Simulation summary

Calculations on CdSnSi2O6 (C2/c, #15) ((001) in-plane biaxial strain of +1.2%) with GGA-PBEsol yield a computed band gap of 2.90 eV.